First-principles data

α-aluminium oxide (R-3c), Zn_{Al}–Y_{Al} pair, charge 0, spin 1/2, about C1 symmetry, nucleus: Al with 6 O at 1.82 to 1.98 Å, 1.98 Å from the atom with the most spin | r2SCAN on HSE06 geometries | ²⁷Al quadrupolar coupling constant -3.77 MHz | spin density integrated over the atom's Voronoi cell -0.006 electrons
w-aluminum nitride, Nᵢ–Sc_{Al} pair, charge +2, spin 1/2, about Cs symmetry, nucleus: Al with 4 N at 1.85 to 1.95 Å, 4.49 Å from the atom with the most spin, mean of 2 alike | DFT-HSE06 | ²⁷Al quadrupolar coupling constant -6.91 MHz | η_EFG 0.85 | spin density integrated over the atom's Voronoi cell 0.002 electrons | site-projected net spin of p character (PAW sphere) 0.001 electrons | atomic d spin population ρd (PAW sphere) 0.001 electrons
β-gallia, Ca_{Ga}–Al_{Ga} pair, charge +1, spin 1, on the Ga site with 6 O at a mean 2.00 Å and the Ga site with 6 O at a mean 2.00 Å, about C1 symmetry, nucleus: Al with 6 O at 1.88 to 1.96 Å, part of the defect, 5.24 Å from the atom with the most spin | PBEsol on HSE06 geometries | ²⁷Al quadrupolar coupling constant 2.19 MHz | spin density integrated over the atom's Voronoi cell -0.005 electrons